First-principles data

- Ru(0001), with a quarter layer of O in hcp hollows (2×2), C atom (bonded to H, 2 C and Zr; one of 5 alike) of intact adsorbed ZrCp(NMe2)3, coverage 0.99 per nm²: RPBE ΔSCF on r2SCAN+rVV10 geometries (remark: not checked against measurements) core-level C 1s binding-energy shift (relative to C bonded to H, 2 C and Zr in gaseous ZrCp(NMe2)3, after adding the adsorbate-free surface's work function) -0.13 eV
- SiO2(101) (α-cristobalite, single SiOH: 4.9 nm⁻²), C atom (in C9H17N2O3Zr; bonded to H, O and 2 C; one of 2 alike) of the adsorbed product of the step O-Zr(C5H5)(NMe2)2* + O3 → O-Zr(NMe2)2(C5H5O3)* (earlier: ZrCp(NMe2)3 binds at O-H and loses NMe2 as HNMe2), coverage 0.61 per nm²: PBEsol ΔSCF on r2SCAN+rVV10 geometries (remark: not checked against measurements; the product may have lower forms) carbon 1s core-level binding-energy shift relative to carbon bonded to H, 2 carbon and Zr in gaseous cyclopentadienyltris(dimethylamino)zirconium 2.45 eV
- monoclinic HfO2(-111) hydroxylated to 2.3 bridged and 2.3 terminal OH groups/nm², C atom (in C5H7O2; bonded to O and 2 C; one of 2 alike) of reacted acetylacetone (enol) (split into C5H7O2 (on Hf) and H (on O)), coverage 0.76 per nm²: r2SCAN ΔSCF on r2SCAN+rVV10 geometries (remark: not checked against measurements; other products may be lower; less sure, as electrons probably drifted into a level that the hole pulls down) carbon 1s core-level binding-energy shift relative to C bonded to O and 2 C in gaseous Hacac, C-O 1.25 Å, C-C 1.43 to 1.50 Å -0.62 eV, final-state (screening) part of the C 1s shift (relative to C bonded to O and 2 C in gaseous Hacac, C-O 1.25 Å, C-C 1.43 to 1.50 Å) -1.42 eV
- (-111) face of monoclinic-phase ZrO2 hydroxylated to 2.3 terminal and 2.3 bridging OH nm⁻² with 2.3 coadsorbed H2O nm⁻², C atom (in C2H6Ga; bonded to 3 H and Ga; one of 2 alike) of the adsorbed product of the step O-H* + GaMe3 → O-GaMe2* + CH4, coverage 0.75 per nm²: HSE06 ΔSCF on r2SCAN+rVV10 geometries (remark: not checked against measurements; the product may have lower forms) C 1s core-level shift (CLS) referenced to C with 3 H and one Ga as bonded neighbors in the free TMGa molecule -1.30 eV
- pristine (10-10) facet of β-phase Si3N4, C atom (in a molecule with no bond to the surface; bonded to 3 H and Ga; C-Ga 1.88 Å) of intact adsorbed GaMe3, coverage 0.76 per nm²: PBEsol ΔSCF on r2SCAN+rVV10 geometries (remark: not checked against measurements; partly dissociated, with a bond stretched by over 18%; at best metastable, as a reacted form is lower; less sure, as electrons probably drifted into a level that the hole pulls down) C 1s core-level shift (CLS) referenced to C with 3 H and one Ga as bonded neighbors in the free TMGa molecule 0.79 eV
- hydroxylated α-Al2O3(0001), with 15.3 bridging OH per nm², C atom (in a molecule with no bond to the surface; bonded to H, 2 C and Zr; one of 5 alike) of intact adsorbed ZrCp(NMe2)3, coverage 0.73 per nm²: r2SCAN ΔSCF on r2SCAN+rVV10 geometries (remark: not checked against measurements) carbon 1s core-level binding-energy shift relative to carbon bonded to H, 2 carbon and Zr in gaseous cyclopentadienyltris(dimethylamino)zirconium -0.97 eV, initial-state part of the C 1s shift (relative to C bonded to H, 2 C and Zr in gaseous ZrCp(NMe2)3) -0.28 eV, final-state (screening) part of the C 1s shift (relative to C bonded to H, 2 C and Zr in gaseous ZrCp(NMe2)3) -0.69 eV